According to r²SCAN+rVV10 with HSE06 band edges, P42/nmc HfO2(001) on P63/mmc BN(0001) has a valence band offset (HfO2 relative to BN) of -2.25 eV and a conduction band offset (HfO2 relative to BN) of -1.47 eV.